LiCaGaF₆ [P3̄1c, no. 163], (21̄1̄4)-oriented surface; r²SCAN; surface energy σ: 0.66 J/m^2
ZnAl4As4Se [R3m], (11-23) surface; r2SCAN+rVV10 (remark: may be polar); surface energy σ: 1.03 J/m^2
Pb4P3 [R-3m], (0001) surface; r2SCAN+rVV10; surface energy σ: 0.32 J/m^2
Ni₅InAl₂ [Cmmm, no. 65], (221)-oriented surface, spin-paired calculation; r²SCAN; surface energy σ: 1.59 J/m^2
Zr₄IrCu [I422, no. 97], (211)-oriented surface; r²SCAN; surface energy σ: 1.80 J/m^2
PdHg [P2₁3, no. 198], (210)-oriented surface; r²SCAN; surface energy σ: 0.82 J/m^2
KRhSn [P4/nmm, no. 129], (001)-oriented surface; r²SCAN; surface energy σ: 0.10 J/m^2
KSbP2Se6 [P21], (10-2) surface; r2SCAN+rVV10; surface energy σ: 0.27 J/m^2
Ca7ZnSc16Se32 [C2/m], (001) surface; r²SCAN (remark: may be polar); surface energy σ: 0.53 J/m^2
LiGa₃As₂Te₂ [P4̄m2, no. 115], (001)-oriented surface; r2SCAN+rVV10 (remark: may be polar); surface energy σ: 0.66 J/m^2
HfNbSi [P4/nmm, no. 129], (110)-oriented surface; r²SCAN; surface energy σ: 2.31 J/m^2
Y₂In [P6₃/mmc, no. 194], (101̄0)-oriented surface; r²SCAN (remark: perhaps lowered by a distortion); surface energy σ: 1.08 J/m^2